formula, symmetry, system, theory, remark, result
Pb2FeTaO6, P4/mmm, +1% biaxial strain in the (100) plane, MACE-MPA-0 (machine-learned potential), -, atomic volume 13.5 Å³ per atom
Ga2AsP, Cm, under uniaxial strain of -2% in the [001] direction, DFT (PBEsol), -, lattice constant a 6.792 Å; cell parameter along the b axis 11.77 Å; unit cell dimension c 6.312 Å; density 4.845 g/cm^3; mean NN distance 2.364 Å; shortest bond length from P to its first coordination sphere 2.339 Å
CdHgV4O8, F-43m, -, DFT (LDA), not the ground state, atomic volume 11.3 Å³ per atom
La2ScAlO6, P4/mmm, -, DFT (PBEsol), -, electron effective mass 0.57 mₑ
Ba3ZrTi2O9, Amm2, -, TPSS, -, theoretical band gap 2.54 eV
ScB3N4, Imm2, -, vdW-DF-C09, doubtful: it includes the strain energy of another functional's geometry, enthalpy of formation -0.77 eV atom⁻¹
cesium silver antimony iodide double perovskite, -, -, DFT (LDA), -, theoretical lowest direct band-gap energy E_dir 1.262 eV
WSiC2, Pmn21, +1.5% (010) biaxial strain, DFT (PBEsol), -, lattice constant a 3.130 Å; cell parameter along the b axis 6.547 Å; unit cell dimension c 4.557 Å; density 8.393 g/cm^3; mean NN distance 1.923 Å; shortest bond length from C to its first coordination sphere 1.892 Å
Ba2ZrHfO6, Fm-3m, -, SCAN, -, atomic volume 14.6 Å³ per atom
Mg2GeSnO6, Cc, +1.5% (100) biaxial strain, MACE-MPA-0 (machine-learned potential), -, atomic volume 13.4 Å³ per atom
WSnS3Se, P3m1, -, r2SCAN+rVV10, -, density of states within about 0.2 eV of the Fermi energy 0.248 states/eV per atom
magnesium hafnate, P4mm, -, SCAN, doubtful, mh* (harmonic average over directions) 1.751 mₑ